{"compound": "monoclinic GaSSc4Se2", "space_group": "P2/m, No. 10", "method": "r²SCAN", "Sc 3d PDOS at EF (states/eV/Sc atom)": 0.64, "Ga 4s PDOS at EF (states/eV/Ga atom)": 0.003, "Ga 4p PDOS at EF (states/eV/Ga atom)": 0.32, "Se 4p PDOS at EF (states/eV/Se atom)": 0.067, "S 3p PDOS at EF (states/eV/S atom)": 0.041}
{"compound": "monoclinic BiIrSb", "space_group": "P2_1/c, No. 14", "method": "r²SCAN", "Ir 5d PDOS at EF (states/eV/Ir atom)": 0.16, "Bi 6s PDOS at EF (states/eV/Bi atom)": 0.013, "Bi 6p PDOS at EF (states/eV/Bi atom)": 0.11, "Sb 5s PDOS at EF (states/eV/Sb atom)": 0.011, "Sb 5p PDOS at EF (states/eV/Sb atom)": 0.11}
{"compound": "hexagonal FeHf9Mo4", "space_group": "P6_3/mmc, No. 194", "method": "r²SCAN", "Hf 5d PDOS at EF (states/eV/Hf atom)": 0.77, "Mo 4d PDOS at EF (states/eV/Mo atom)": 0.85, "Fe 3d PDOS at EF (states/eV/Fe atom)": 1.12}
{"compound": "orthorhombic CrIr2Ni2", "space_group": "Immm, No. 71", "method": "r²SCAN", "Cr 3d PDOS at EF (states/eV/Cr atom)": 0.78, "Ni 3d PDOS at EF (states/eV/Ni atom)": 1.35, "Ir 5d PDOS at EF (states/eV/Ir atom)": 1.01}
{"compound": "Rb3Pu2HfS6", "space_group": "C2/m", "method": "r2SCAN+rVV10", "Pu 6d PDOS at EF (states/eV/Pu atom)": 0.29, "Pu 5f PDOS at EF (states/eV/Pu atom)": 2.16, "Hf 5d PDOS at EF (states/eV/Hf atom)": 0.66, "S 3p PDOS at EF (states/eV/S atom)": 0.038}
{"compound": "hexagonal Ag2CuIn3La3", "space_group": "P-62m, No. 189", "method": "r²SCAN", "La 5d PDOS at EF (states/eV/La atom)": 0.96, "La 4f PDOS at EF (states/eV/La atom)": 0.080, "Cu 3d PDOS at EF (states/eV/Cu atom)": 0.053, "Ag 4d PDOS at EF (states/eV/Ag atom)": 0.052, "In 5s PDOS at EF (states/eV/In atom)": 0.028, "In 5p PDOS at EF (states/eV/In atom)": 0.47}
{"compound": "Mg2Cu2In", "space_group": "P4/mbm", "method": "r²SCAN", "Cu 3d PDOS at EF (states/eV/Cu atom)": 0.049, "In 5s PDOS at EF (states/eV/In atom)": 0.069, "In 5p PDOS at EF (states/eV/In atom)": 0.44}
{"compound": "monoclinic Ba2CeCs3O6", "space_group": "C2/m, No. 12", "method": "r²SCAN", "Ba 5d PDOS at EF (states/eV/Ba atom)": 0.078, "Ce 5d PDOS at EF (states/eV/Ce atom)": 0.026, "Ce 4f PDOS at EF (states/eV/Ce atom)": 0.48, "O 2p PDOS at EF (states/eV/O atom)": 1.34}